First-principles data

* α-cristobalite SiO$_{2}$(101) slab with 4.9 single Si–OH groups per square nanometer of surface, reaction O-La(C5H5)2* + H2O → O-La(C5H5)(OH)* + CpH (co-reactant's ligand exchange; following O-H* + LaCp3 → O-La(C5H5)2* + CpH; the grafted La is bonded to two O and two OH of the surface), computational cell spanning 1.63 nm^2: r2SCAN+rVV10 (remark: this method missed its lab check on barriers; a lower path may exist) transition-state energy above the adsorbed reactants 1.06 eV, saddle-point energy relative to the reactant asymptote 0.22 eV, E$_{a}$,rev (from adsorbed products) 0.37 eV, overall ΔE‡ including the desorption step (greatest rise from any state to any that follows it) 1.14 eV
* otherwise Cl-saturated Ge(001)(2×1), reaction F* + H* → HF(g) (recombinative desorption) at the two atoms of one dimer (Ge-F and Ge-H), 2.56 nm² simulation cell: r2SCAN+rVV10 (remark: this method missed its lab check on barriers) barrier height 1.71 eV, activation energy of the reverse reaction starting from the adsorbed products 0.69 eV